crystal & case & functional & remark & quadrupole coupling C_Q of ¹¹⁵In [MHz] \\
\hline
reduced-density amorphous InGaZnO$_4$ (ρ = 4.75 g cm⁻³) & In atom (bonded to 5 O; 3.82 Å from the defect) at an O vacancy (charge +2; the missing O was bonded to 2 In and 1 Ga; nearest metals In at 1.9 Å, In at 2.5 Å, Ga at 2.7 Å, Ga at 3.4 Å and In at 3.8 Å) & LAK on r²SCAN geometries & such values missed their lab check, which had only other elements; a learned potential made the glass & 71 \\